| compound | system | theory | remark | energy relative to the preferred form with site symmetry mm2 [eV] | mean nearest-neighbor distance of Fe [Å] | displacement of Fe from the lattice site [Å] | magnetic moment per dopant [μB] |
|---|---|---|---|---|---|---|---|
| Fe-doped 2H-MoS$_2$ (P63/mmc) with 4.17% of Mo sites substituted (7.7×10²⁰ cm⁻³) | bulk layered crystal, periodic array of neutral dopants, at the undoped r2SCAN+rVV10 lattice, lowest competing form, site symmetry -6m2 | r2SCAN+rVV10 | not checked against measurements | 0.09 | 2.299 | 0.00 | 2 |